Computed values

r²SCAN gives CaCu2Ga in R-3m a net magnetic moment μ of 0.0 Bohr magnetons per atom.
HSE predicts that LaBiF6 in P-6m2 has a computed electronic band gap of 7.0 eV.
r²SCAN+rVV10 gives K2Mg(SeO3)2 in R-3m a ΔH_f of -1.8 eV per atom.
r²SCAN predicts that Nb3Tl in Pm-3n has a ΔH_f of 0.1 eV per atom.
r²SCAN+U+rVV10 gives RbTiCl3 in Pm-3m a ΔH_f of -2.1 eV per atom. As measured, RbTiCl3 (phase not stated) has a formation enthalpy of -246.6 kcal/mol.
r²SCAN+rVV10 gives RbNi3O6 in P63/mcm a ΔH_f of -1.2 eV per atom.
GGA-PBE gives semi-Heusler copper manganese antimonide a maximum atomic magnetic moment μ_max of 3.91 Bohr magnetons, a magnetisation μ_0M of 0.00 T, a magnitude of the spin polarisation of the Fermi-level density of states of 0.0 % and a ferromagnetic stabilization energy relative to the lowest competing magnetic order of -34 meV per magnetic atom. In the lab, it shows an ordered moment of 3.9 μB (cubic, for Mn, 4.2 K).
HSE gives Cs2BeSiO4 in C2 a computed electronic band gap of 6.4 eV.